Simulation summary

formula; case; theory; remark; minimum bond length from adsorbed-species aluminum to surface nickel [Å]; nearest-neighbour distance from adsorbate Al to surface Al [Å]; minimum bond length from adsorbed-species oxygen to surface aluminum [Å]; minimum bond length from adsorbed-species nitrogen to surface aluminum [Å]; minimum bond length from adsorbed-species iodine to surface nickel [Å]; minimum bond length from adsorbed-species iodine to surface aluminum [Å]
Al(dmap)I2 adsorbed on Al/Ni-terminated NiAl(110); dmap: 1-dimethylamino-2-propoxide; rev-vdW-DF2; "a bond is so stretched that an adsorbate may be little more than its pieces; some starts fell apart, so it may be short-lived"; 2.35; 2.79; 1.98; 2.32; 2.66; 2.90